First-principles data

When NaSnBr3 in Cmc21 (+0.5% biaxial strain in the (010) plane) is calculated with GLLB-SC, the calculated smallest direct gap is 3.920 eV. We ran r²SCAN+rVV10 on Ta2Sn in I4/mmm and found that its formation energy is -0.06 eV/atom. When BaCuGaGe2 in I-4m2 (on the lattice of BaAgGaGe2) is calculated with GGA-PBEsol, the resistivity times mean free path, ρλ (along c) is 35.48 10⁻¹⁶ Ω m². We ran optB88-vdW on Al3ZnIn2 in P4/mmm (remark: doubtful) and found that its density of states within about 0.2 eV of the Fermi level is 0.400 states/eV per atom. When YRhIn2 in Cmcm (+0.8% biaxial strain in the (100) plane) is calculated with r²SCAN, the density of states within about 0.2 eV of the Fermi level is 0.535 states/eV per atom, the energy relative to the unstrained cell is 0.915 meV/atom and the mean in-plane stress, positive in tension is 0.730 GPa. We ran GGA-PBEsol on SrPbHf2O6 in Imm2 (uniaxially strained by -1% along [001]) and found that its calculated band gap is 3.42 eV. When Ti3TaNi2 in Fmm2 is calculated with SevenNet-0 (machine-learned potential) (remark: without LO-TO splitting), the highest zone-center phonon is 290 cm-1. When CsVS2 in C2/c (uniaxially strained by -1% along [010]) is calculated with GGA-PBEsol, the lowest optical phonon at the zone centre (negative if imaginary) is 45.37 cm⁻¹. We ran GGA-PBEsol on LaPtAs in I41md and found that its bulk modulus is 118 GPa. When ZrGaInAl in Pmmm is calculated with r²SCAN, the resistivity at 300 K is 21.8 μΩ cm. We ran HSE on V2Pt3Zn in P4/mmm and found that its bulk modulus is 238 GPa. When Mo3Co2Ni in P-6m2 is calculated with LDA, the magnetic moment is 0.11 μB/atom.